DFT results

1. Si$_4$Ta$_5$Zr (space group No. 83): PET-OMat-S (machine-learned potential) lowest q = 0 optical phonon frequency ν$_{opt}$ (minus sign if imaginary) 89.16 cm^-1
2. Au$_2$CdMn (space group No. 225): r2SCAN lowest q = 0 optical phonon frequency ν$_{opt}$ (minus sign if imaginary) 76.66 cm^-1
3. BiCsS$_2$ (space group No. 160): r2SCAN lowest q = 0 optical phonon frequency ν$_{opt}$ (minus sign if imaginary) 36.63 cm^-1
4. MnFe6Ge (space group P-6m2): SevenNet-0 (machine-learned potential) lowest q = 0 optical phonon frequency ν$_{opt}$ (minus sign if imaginary) 87.06 cm^-1
5. ordered Ga$_{0.5}$Al$_{0.5}$P$_{0.75}$Sb$_{0.25}$ (space group No. 8): GFN1-xTB (tight binding) lowest q = 0 optical phonon frequency ν$_{opt}$ (minus sign if imaginary) 40.05 cm^-1
6. ordered Ba$_{0.5}$Sr$_{0.5}$O$_2$ (space group No. 12): SevenNet-0 (machine-learned potential) lowest q = 0 optical phonon frequency ν$_{opt}$ (minus sign if imaginary) 70.43 cm^-1
7. SrZnBiSb (space group I4/mmm): PET-OMat-S (machine-learned potential) lowest q = 0 optical phonon frequency ν$_{opt}$ (minus sign if imaginary) -62.99 cm^-1
8. Al$_6$BN$_8$Y (space group No. 156): PBEsol lowest q = 0 optical phonon frequency ν$_{opt}$ (minus sign if imaginary) -34.07 cm^-1, mean high-frequency relative permittivity 5.400, mean long-wavelength refractive index 2.324, n$_e$ − n$_o$ -0.101